When Nb<sub>3</sub>Zn (No. 221) (constrained to the Zr<sub>3</sub>Zn lattice) is calculated with DFT-HSE06, the density of states within about 0.2 eV of the Fermi level is 1.321 states/eV per atom and the mean Fermi velocity is 3.062 10⁵ m/s. When LaRuIn<sub>5</sub> (No. 123) is calculated with SCAN, the density of states within about 0.2 eV of the Fermi level is 0.391 states/eV per atom. When TaAl (No. 65) is calculated with r2SCAN+rVV10, the density of states within about 0.2 eV of the Fermi level is 0.354 states/eV per atom and the mean Fermi velocity is 6.120 10⁵ m/s. When 1T-TiSe<sub>2</sub> (No. 164) is calculated with rVV10, the density of states within about 0.2 eV of the Fermi level is 0.337 states/eV per atom and the mean Fermi velocity is 3.320 10⁵ m/s. When Sc4ZrCu (P4/mmm) is calculated with r2SCAN+SOC, the density of states within about 0.2 eV of the Fermi level is 1.171 states/eV per atom. When NbRhCu<sub>4</sub> (No. 216) is calculated with r2SCAN-L (remark: doubtful: the average over energy may be far from the value at the Fermi level itself, and can even change the other way), the density of states within about 0.2 eV of the Fermi level is 0.314 states/eV per atom. We ran DFT-r2SCAN on HfTiZn (P4/nmm) and found that its density of states within about 0.2 eV of the Fermi level is 1.219 states/eV per atom. We ran DFT-PBEsol on D022 NbNi<sub>3</sub> and found that its density of states within about 0.2 eV of the Fermi level is 0.416 states/eV per atom, its mean Fermi velocity is 4.033 10⁵ m/s, its Drude plasma energy (mean over directions) is 4.204 eV, its Drude plasma energy (in the basal plane) is 4.540 eV, its Drude plasma energy (along c) is 3.435 eV and its resistivity times mean free path, ρλ (mean over directions) is 13.22 10⁻¹⁶ Ω m². When Ti<sub>2</sub>MoAu (No. 123) is calculated with OFR2, the density of states within about 0.2 eV of the Fermi level is 0.834 states/eV per atom and the mean Fermi velocity is 3.286 10⁵ m/s. When CaSc<sub>2</sub>Te<sub>3</sub> (No. 164) (constrained to the CaY<sub>2</sub>Te<sub>3</sub> lattice) is calculated with DFT (LDA), the density of states within about 0.2 eV of the Fermi level is 0.502 states/eV per atom. We ran DFT-r2SCAN on Ti<sub>2</sub>VMoN<sub>2</sub> (No. 44) (-3% strain applied along the [001] axis) and found that its density of states within about 0.2 eV of the Fermi level is 0.662 states/eV per atom, its energy relative to the unstrained cell is 6.379 meV/atom and its uniaxial stress, positive in tension is -5.496 GPa. When Sc<sub>4</sub>IrAg<sub>3</sub> (No. 123) is calculated with r2SCAN+SOC, the density of states within about 0.2 eV of the Fermi level is 0.735 states/eV per atom. When SrAgZn<sub>2</sub>Si<sub>2</sub> (No. 164) is calculated with BEEF-vdW, the density of states within about 0.2 eV of the Fermi level is 0.459 states/eV per atom. When L11 AuCu is calculated with DFT-PBEsol, the density of states within about 0.2 eV of the Fermi level is 0.308 states/eV per atom, the mean Fermi velocity is 11.09 10⁵ m/s and the energy relative to the I41/amd structure is 57.97 meV/atom. We ran DFT-HSE06 on MgGa<sub>2</sub> (No. 191) and found that its density of states within about 0.2 eV of the Fermi level is 0.244 states/eV per atom. When Y2Ni2Ga (Immm) (+1.5% biaxial strain in the (001) plane) is calculated with DFT-r2SCAN, the density of states within about 0.2 eV of the Fermi level is 0.622 states/eV per atom, the energy relative to the unstrained cell is 3.824 meV/atom and the mean in-plane stress, positive in tension is 2.210 GPa. When Cu7Si (Fm-3m) (+0.5% uniaxial strain along [110]) is calculated with PBEsol+D3(BJ), the density of states within about 0.2 eV of the Fermi level is 0.274 states/eV per atom. We ran BLYP on α-Pt<sub>2</sub>Si and found that its density of states within about 0.2 eV of the Fermi level is 0.253 states/eV per atom and its mean Fermi velocity is 10.75 10⁵ m/s. When orthorhombic PdSi (-2.4% strain applied along the [001] axis) is calculated with DFT-r2SCAN, the density of states within about 0.2 eV of the Fermi level is 0.259 states/eV per atom, the energy relative to the unstrained cell is 3.403 meV/atom and the uniaxial stress, positive in tension is -3.045 GPa. We ran optB88-vdW on HfCuSn (No. 186) and found that its density of states within about 0.2 eV of the Fermi level is 0.383 states/eV per atom. We ran DFT-HSE06 on ZrCu<sub>2</sub>Ga (No. 225) and found that its density of states within about 0.2 eV of the Fermi level is 0.238 states/eV per atom and its mean Fermi velocity is 9.273 10⁵ m/s. We ran HISS on IrB (No. 62) and found that its density of states within about 0.2 eV of the Fermi level is 0.064 states/eV per atom. When HfZrPt<sub>2</sub>Ga<sub>4</sub> (No. 38) (under 4 GPa pressure) is calculated with DFT (LDA), the density of states within about 0.2 eV of the Fermi level is 0.379 states/eV per atom. We ran v2-sregTM on La<sub>2</sub>TiTe (No. 166) (remark: not the ground state) and found that its density of states within about 0.2 eV of the Fermi level is 1.139 states/eV per atom, its mean Fermi velocity is 1.817 10⁵ m/s, its spin polarisation near the Fermi level is 32.98 % and its largest spin moment on one atom is 1.339 μB.